First-principles data

crystal, system, functional, remark, result
zirconium tungstate, "S at the O position (SO) (1-fold site) in a sheet, 1 in 24", HSE06 hybrid DFT, -, calculated widest band gap in the vicinity of the Fermi level 3.755 eV; calculated E_LUMO − E_HOMO 3.755 eV
InSn2, "thin (001)-oriented layer, about 7 Å thick, with Pb for the outermost Sn", vdW-DF3-opt1, doubtful, "near-Fermi-level density of states (DOS, window half-width ≈ 0.2 eV) 0.551 states/eV per atom"